[r²SCAN + harmonic transition-state theory] Ti5Si3 in P63/mcm, H migration by the interstitial mechanism, no tunneling, in the slowest direction, within the (001) plane (remark: not checked against measurements): log10 of the diffusivity in m²/s (100 °C) = -26.3, log10 of the diffusivity in m²/s (400 °C) = -17.0, log10 of the diffusivity in m²/s (800 °C) = -12.8, activation energy of diffusion (Arrhenius slope at 400 °C) = 1.53 eV, log10 of the diffusion prefactor D0 in m²/s (400 °C) = -5.6